Simulation summary

According to r2SCAN, a Mo atom occupying a Ti lattice site in rutile (titanium dioxide) (spin state with total moment 2 μB for defect charge 0 and 3 μB for defect charge -1, metastable form of the defect at charge 0) (remark: depends on the cell's size; such values missed their lab check) has a relaxation energy in charge state 0, from the equilibrium geometry of charge state -1 of 0.52 eV, a HR factor, q = 0, starting at the q = -1 geometry of 11, a 1D effective phonon energy ħΩ, charge 0, 0/-1 CCD of 33 meV, a relaxation energy in charge state -1, from the equilibrium geometry of charge state 0 of 0.45 eV, a HR factor, q = -1, starting at the q = 0 geometry of 9.3 and a 1D effective phonon energy ħΩ, charge -1, 0/-1 CCD of 30 meV. According to HSE06, a missing O atom in zirconium silicate (No. 141) (spin state with total moment 1 μB for defect charge -1 and 0 μB for defect charge -2, metastable form of the defect at charge -1) (remark: the spin is unsure; a lower electronic state was found; such values missed their lab check) has a relaxation energy in charge state -1, from the equilibrium geometry of charge state -2 of 0.98 eV, a HR factor, q = -1, starting at the q = -2 geometry of 28, a 1D effective phonon energy ħΩ, charge -1, -1/-2 CCD of 28 meV, a relaxation energy in charge state -2, from the equilibrium geometry of charge state -1 of 0.93 eV, a HR factor, q = -2, starting at the q = -1 geometry of 24 and a 1D effective phonon energy ħΩ, charge -2, -1/-2 CCD of 31 meV. At the DD-r2SCAN level, Sn on Hf's site next to interstitial H in monoclinic HfO2 (P21/c) (net spin 1 μB at charge -2 and 0 μB at charge -3) (remark: one charge is never the lowest (negative U); the pair isn't bound at some charges; such values missed their lab check) shows a relaxation energy in charge state -2, from the equilibrium geometry of charge state -3 of 1.28 eV, a HR factor, q = -2, starting at the q = -3 geometry of 35, a 1D effective phonon energy ħΩ, charge -2, -2/-3 CCD of 32 meV, a relaxation energy in charge state -3, from the equilibrium geometry of charge state -2 of 1.26 eV, a HR factor, q = -3, starting at the q = -2 geometry of 36 and a 1D effective phonon energy ħΩ, charge -3, -2/-3 CCD of 30 meV. At the DD-r2SCAN level, a defect pair of a S atom occupying an O lattice site and a H interstitial in β-gallium oxide (No. 12) (O site, CN = 3 (Ga), d_avg = 1.91 Å, M = 1 μB (q = +2), 0 μB (q = +1)) (remark: one charge is never the lowest (negative U); the pair isn't bound at some charges; such values missed their lab check) shows a relaxation energy in charge state +2, from the equilibrium geometry of charge state +1 of 1.02 eV, a HR factor, q = +2, starting at the q = +1 geometry of 31, a 1D effective phonon energy ħΩ, charge +2, +2/+1 CCD of 27 meV, a relaxation energy in charge state +1, from the equilibrium geometry of charge state +2 of 1.13 eV, a HR factor, q = +1, starting at the q = +2 geometry of 32 and a 1D effective phonon energy ħΩ, charge +1, +2/+1 CCD of 29 meV. At the DD-r2SCAN level, Ga on Si's site next to Zr on Si's site in alpha-quartz SiO2 (P3221) (net spin 2 μB at charge +1 and 1 μB at charge 0, in a metastable form at charge +1) (remark: the same atoms are lower as another defect; such values missed their lab check) shows a relaxation energy in charge state +1, from the equilibrium geometry of charge state 0 of 1.46 eV, a HR factor, q = +1, starting at the q = 0 geometry of 45, a 1D effective phonon energy ħΩ, charge +1, +1/0 CCD of 27 meV, a relaxation energy in charge state 0, from the equilibrium geometry of charge state +1 of 1.64 eV, a HR factor, q = 0, starting at the q = +1 geometry of 43 and a 1D effective phonon energy ħΩ, charge 0, +1/0 CCD of 32 meV. According to DD-r2SCAN, Se on Si's site next to interstitial F in diamond cubic Si (Fd-3m) (net spin 0 μB at charge +1 and 1 μB at charge 0) (remark: it has rearranged away from the named sites; such values missed their lab check) has a relaxation energy in charge state +1, from the equilibrium geometry of charge state 0 of 0.02 eV, a HR factor, q = +1, starting at the q = 0 geometry of 2.5, a 1D effective phonon energy ħΩ, charge +1, +1/0 CCD of 9 meV, a relaxation energy in charge state 0, from the equilibrium geometry of charge state +1 of 0.02 eV, a HR factor, q = 0, starting at the q = +1 geometry of 2.5 and a 1D effective phonon energy ħΩ, charge 0, +1/0 CCD of 9 meV. According to HSE06, an As atom occupying an O lattice site in corundum (alumina) (spin state with total moment 0 μB for defect charge +3 and 1 μB for defect charge +2, metastable form of the defect at charge +2) (remark: it has rearranged away from the named sites; one charge is never the lowest (negative U); such values missed their lab check) has a relaxation energy in charge state +3, from the equilibrium geometry of charge state +2 of 1.91 eV, a HR factor, q = +3, starting at the q = +2 geometry of 49, a 1D effective phonon energy ħΩ, charge +3, +3/+2 CCD of 34 meV, a relaxation energy in charge state +2, from the equilibrium geometry of charge state +3 of 1.82 eV, a HR factor, q = +2, starting at the q = +3 geometry of 52 and a 1D effective phonon energy ħΩ, charge +2, +3/+2 CCD of 30 meV. According to HSE06, a defect pair of C on the Si site and a F atom occupying a C lattice site in 4H-silicon carbide (Si_h–C_k site pair, total magnetization 1 μ_B (q = +2) and 0 μ_B (q = +1)) (remark: may be a broken-symmetry spin state; such values missed their lab check) has a relaxation energy in charge state +2, from the equilibrium geometry of charge state +1 of 0.51 eV and a relaxation energy in charge state +1, from the equilibrium geometry of charge state +2 of 0.37 eV.